Q: What does TASK give for substitutional N on an O site with added H near the amorphous Al2O3/amorphous InGaZnO4 interface (2.5 Å deep in a-InGaZnO4, measured from interface 1) (remark: one site in one model; a metastable level in HSE06; the glass itself may hold the carrier; the passivant doesn't stay bonded at the defect; includes a wider rearrangement of the stack; its depth differs with its charge; the same calculation in HSE06 missed its lab check)?
A: The Fermi level above the amorphous InGaZnO4 VBM at which charge states +4 and +3 have equal formation energy is 1.62 eV.